First-principles data

Task: estimate the PBE0-1/3 result for Zr2AuAg3K4S8 [C2, #5] (+0.8% uniaxial strain along [001]).
Answer: computed E_g 3.88 eV